First-principles data

PBEsol predicts that MgSc2CSb (space group P2/m) has a density of states within about 0.4 eV of the Fermi level of 0.468 states/eV per atom. rev-vdW-DF2 predicts that Al (space group I4/mmm) (remark: doubtful) has a density of states within about 0.4 eV of the Fermi level of 0.374 states/eV per atom. HSE06 gives neutral Y_Al (site 2 of 3) in Al9 Ca1 Y2 (space group #166) (48-atom cell) a density of states within about 0.4 eV of the Fermi level of 0.372 states/eV per atom. LDA gives Zr4Ta2C5 (space group C2/m) a density of states within about 0.4 eV of the Fermi level of 0.284 states/eV per atom.